Computed values

According to DFT (r2SCAN), Li2TlAsS4 [I-42m] has a 50th-percentile optical transition energy of 5.898 eV.
According to DSH, Cs3SF [No. 221] (using the Rb3SF cell parameters) (remark: doubtful: the result may have an error that comes from the set-up or the analysis) has a 50th-percentile optical transition energy of 9.782 eV.
According to QSGW+BSE, PbGe3Te4 [No. 160] has a 50th-percentile optical transition energy of 2.229 eV.
At the r²SCAN+D3(BJ) level, Rb2TlCl5 [No. 107] (using the Cs2TlCl5 cell parameters) shows a 50th-percentile optical transition energy of 9.190 eV.
At the DFT (r2SCAN) level, ScInSe2O8 [P-3m1] shows a 50th-percentile optical transition energy of 7.843 eV.
According to DFT (PBEsol), Y2ScAlO6 [No. 148] has a 50th-percentile optical transition energy of 8.495 eV.
According to DFT (r2SCAN), B5AlN4As2 [No. 146] (using the B5AlN4P2 cell parameters) has a 50th-percentile optical transition energy of 7.418 eV.
At the DFT (PBEsol) level, LiAlSe2 [No. 8] shows a 50th-percentile optical transition energy of 5.663 eV and an energy per atom referenced to the I-42d atomic arrangement of 124.0 meV atom⁻¹.
At the mBJ level, Pd3ZnO6 [No. 65] (uniaxial strain ε = -1.5% along [010]) shows a 50th-percentile optical transition energy of 3.406 eV.
At the LAK level, Mg2InSbO6 [No. 146] (uniaxial strain ε = +2% along [0001]) shows a 50th-percentile optical transition energy of 10.05 eV, a strain energy of 3.075 meV atom⁻¹ and an axial stress under uniaxial loading (tensile positive) of 4.679 GPa.
According to HSE06+BSE, Fr3CsBrCl3 [No. 38] has a 50th-percentile optical transition energy of 8.399 eV.
According to SOGGA11, CaMgGe [No. 189] (under uniaxial strain of +2.4% in the [0001] direction, other dimensions fixed) has a 50th-percentile optical transition energy of 2.192 eV, a strain energy of 3.050 meV atom⁻¹ and an axial stress under uniaxial loading (tensile positive) of 1.933 GPa.